Calculated properties

* Rb2MgHgF6 (space group Fm-3m): LDA calculated band-gap energy 2.92 eV
* LuGaO3 (space group P63/mmc): mBJ calculated band-gap energy 4.41 eV
* Ni12AlP3 (space group P4/mmm), -0.8% biaxial strain in the (100) plane: HISS calculated band-gap energy 0.00 eV
* HgGa4As4Se (space group R3m), +3.6% uniaxial strain along [1-100]: r2SCAN-L calculated band-gap energy 0.15 eV
* Mn5Fe (space group Cm), +1.6% biaxial strain in the (100) plane, other dimensions held: r2SCAN+rVV10 calculated band-gap energy 0.00 eV
* Ge3Sn2SeTe4 (space group Imm2), +3% biaxial strain in the (001) plane: HSE calculated band-gap energy 0.35 eV
* C4H12Si (space group Pnma), at 2 GPa: HSE06+D3 calculated band-gap energy 7.65 eV
* Cd4MgZnSe4Te2 (space group Pmm2), at 3 GPa: DD-r2SCANH calculated band-gap energy 2.14 eV